Simulation summary

When [Co(NH3)(H2O)5]2+ (solvent: water) (octahedral coordination, spin quartet) is calculated with B3LYP-D4/C-PCM with no outer waters, the bond length from Co to ammonia is 2.113 Å, the shortest bond length from Co to water is 2.131 Å and the longest bond length from Co to water is 2.149 Å.